formula & space group & case & method & remark & result \\
\hline
cubic VTaMnGe & F-43m, no. 216 & with the lattice vectors of VCrMnGe & PBEsol+SOC & - & density of states within about 0.2 eV of the Fermi level 1.071 states/eV per atom; largest spin moment on one atom 0.001 μB \\
orthorhombic ordered Mg0.5Cd0.5S & Amm2, no. 38 & - & hybrid DFT (HSE06) & - & elastic Debye temperature 223.0 K \\
orthorhombic LaPdSn2 & Cmcm, no. 63 & - & PET-OMAD-S (machine-learned potential) & - & volume 24.5 Å³ per atom \\
tetragonal Pb3Ge2Sn & I-4m2, no. 119 & - & DFT-PBEsol & - & volume 33.6 Å³ per atom \\
tetragonal IrPt & I41/amd, no. 141 & - & SevenNet-0 (machine-learned potential) & - & shear modulus (Hill average) 53.09 GPa; Young's modulus (Hill average) 149.7 GPa; elastic constant C11 307.2 GPa; elastic constant C12 263.6 GPa; elastic constant C13 258.6 GPa; elastic constant C33 328.6 GPa \\
monoclinic C8H18N2O4 & C2/m, no. 12 & under 1 GPa & r2SCAN+D3(BJ) & - & longest distance from H to its first shell of neighbours 1.091 Å; change in volume -5.619 % \\
rhombohedral Mg2HgZnTe4 & R3m, no. 160 & - & DFT-PBEsol & - & density 5.304 g/cm³; mean distance to the nearest neighbour 2.736 Å; lattice constant a 4.495 Å; lattice constant c 44.29 Å; mean distance from the Te site to its 4 nearest neighbours 2.759 Å \\
GaAl3BP5 & R3m & +0.5% biaxial strain in the (10-10) plane & DFT (r2SCAN) & - & computed band gap 1.26 eV \\
tetragonal PuGa & P4/mmm, no. 123 & - & WC & not the ground state; doubtful: it includes the strain energy of another functional's geometry & energy relative to the I4/mmm structure 12.63 meV/atom \\
LuGa2 & P6/mmm & - & PET-MAD-S 1.6 (machine-learned potential) & doubtful: it relaxed to a cell whose proportions differ from the given one's by over 8% & elastic constant C44 57.76 GPa; Poisson's ratio (Hill average) 0.270; longitudinal speed of sound in a polycrystal 3.963 km/s; transverse speed of sound in a polycrystal 2.224 km/s; elastic Debye temperature 275.6 K \\
monoclinic ordered Ga0.4Sc0.6N & C2/m, no. 12 & +3% biaxial (010) strain at constant perpendicular cell length & DFT (r2SCAN) & - & electron effective mass 0.51 electron masses \\
cubic Ir21B6Sn2 & Fm-3m, no. 225 & - & DFT (r2SCAN) & - & density of states within about 0.4 eV of the Fermi level 0.632 states/eV per atom \\
tetragonal Cs2KSnOF5 & I4mm, no. 107 & -2.4% [110] uniaxial strain, lateral dimensions fixed & DFT (r2SCAN) & - & energy relative to the unstrained cell 3.556 meV/atom; uniaxial stress, positive in tension -2.088 GPa \\
triclinic C3Se8 & P-1, no. 2 & - & rVV10 & - & electron effective mass 1.48 electron masses \\
Cd5HgS5Te & P3m1 & - & PBE0 & doubtful: the result may owe much to the strain of another method's geometry & computed band gap 0.99 eV \\
rhombohedral ZrTiV3Fe & R3m, no. 160 & - & HSE03 & - & volume 14.7 Å³ per atom \\